* I-Si(100) surface (2×1, 1 I on each dimer atom), etch step (*Si)2(*SiI)SiI + HCl(g) → (*Si)2SiICl + *SiHI (HCl breaking the Si-Si dimer bond), 1.18 nm² cell: transition-state theory on RPBE//r2SCAN+rVV10 (remark: r2SCAN+rVV10 missed its lab check on barriers; includes the strain of a crowded layer) log10 of the rate of crossing the barrier in s⁻¹ (from the gas at 1 Torr, per free site, 25 °C) -51.1, log10 of the rate of crossing the barrier in s⁻¹ (from the gas at 1 Torr, per free site, 250 °C) -28.1, log10 of the rate of crossing the barrier in s⁻¹ (from the gas at 1 Torr, per free site, 600 °C) -15.7
* initially bare α-Al2O3(0001), then modified (O replaced by 2 F: 2.9 per nm²), recoil ejection of F from the surface, kick along the outward normal to the F atom, which has 2 F-Al bonds to the surface and lies 0.32 Å below the highest atom, 1.37 nm² cell at 0 K: HSE06 on r2SCAN geometries (remark: not checked against measurements) frozen-atom removal energy (to take neutral F far away with every atom frozen) 7.47 eV
* InAl3P4 (#215), substitutional Re impurity at the Al site, an ordered alloy: HSE06 zero phonon line (electron capture at charge +1) 1.47 eV, relaxation energy (electron capture at charge +1) 0.11 eV, emission peak if radiative (electron capture at charge +1) 1.36 eV, emission width at 300 K (electron capture at charge +1) 0.18 eV
* Ti2CN (I41/amd), Sn on Ti's site, an ordered alloy: r²SCAN Bader charge of Sn 2.01 e, magnetic moment of Sn 0 μB, relaxation volume 6.3 Å³, shortest Sn-C distance 2.18 Å, shortest Sn-N distance 2.20 Å
* monoclinic HfO2(001) on amorphous SiO2, O vacancy with added N (charge -1; 0.3 Å into the monoclinic HfO2 from the interface; nearest its centre are N at 0.0 Å, Si at 1.7 Å and Hf at 2.1 Å) in a stack: PBEsol on HSE06 geometries (remark: atoms' shifts narrowly missed their lab check; one small model of the interface) initial-state O 1s binding-energy shift caused by the defect (one atom 2.9 Å from the defect's centre) -0.37 eV, initial-state O 1s binding-energy shift caused by the defect (one atom 3.0 Å from the defect's centre, the lower in value of 2 sorts there) -0.61 eV, initial-state O 1s binding-energy shift caused by the defect (one atom 3.0 Å from the defect's centre, the higher in value of 2 sorts there) -0.34 eV, initial-state O 1s binding-energy shift caused by the defect (one atom 3.1 Å from the defect's centre) -0.32 eV, initial-state O 1s binding-energy shift caused by the defect (one atom 3.2 Å from the defect's centre) -0.25 eV, initial-state O 1s binding-energy shift caused by the defect (one atom 3.3 Å from the defect's centre) -0.36 eV
* amorphous In-Ga-Zn oxide (In:Ga:Zn = 4:1:1), In atom (with a share of the trapped electrons; neighbours O at 2.09, 2.14, 2.15 and 2.20 Å; nearest metal In at 2.77 Å; 5.42 Å from the defect) at interstitial H (charge -1; as a hydroxyl; nearest metals Ga at 2.5 Å, Ga at 2.5 Å, In at 2.6 Å, In at 2.7 Å and In at 2.8 Å): HSE06 ΔSCF on r2SCAN geometries (remark: not checked against measurements; a learned potential made the glass; the structure isn't a minimum in HSE06; metals trap two of the electrons, and in HSE06 such forms are almost never as stable as charge +1; without the cell's charged background, about 0.2 eV higher per unit of positive charge) core-level In 3d binding-energy shift (relative to its element's mean in the defect-free film) -0.27 eV
* amorphous phase of MgSiO3, reaction Mg-O + NH3 → Mg-NH2 + H-O of one molecule with one Mg-O bond, at one 2.09 Å bond picked as typical, with the attacked Mg bonded to 5 O, and the leaving O to 1 Si and 3 Mg at angles of 91°, 95° and 104° to the bond: rev-vdW-DF2 on r2SCAN+rVV10 geometries (remark: barely checked against measurements; a learned potential made the glass; other bonds change too; probably about 0.2 eV too low, to judge by coupled cluster on molecules; the search is unsure in glasses with a metal; a higher saddle may lie on the way) transition-state energy (relative to the free gas and the empty glass) 2.53 eV
* anatase TiO2(101), bare, reaction AlCl3 → AlCl2* + Cl* (dissociative adsorption), 1.16 nm² cell: RPBE//r2SCAN+rVV10 (remark: r2SCAN+rVV10 missed its lab check on barriers) activation barrier (from the adsorbed state) 0.89 eV, transition-state energy (relative to the separated reactants) -0.37 eV, reverse barrier 0.46 eV